{"compound": "HfO2", "space_group": "P42/nmc", "system": "interstitial Au", "method": "DD-RSH-CAM", "remark": "the guest may have taken a host atom's site; this charge state isn't settled", "nearest-neighbour Au–O distance, charge state -2 [Å]": 2.45}
{"compound": "orthorhombic strontium bismuth tantalate", "space_group": "Cmc2₁, orthorhombic", "system": "Auᵢ", "method": "r²SCAN", "nearest-neighbour Au–O distance, charge state +5 [Å]": 1.99, "nearest-neighbour Au–O distance, charge state +3 [Å]": 1.99, "nearest-neighbour Au–O distance, charge state +1 [Å]": 2.00, "nearest-neighbour Au–O distance, charge state -1 [Å]": 2.57}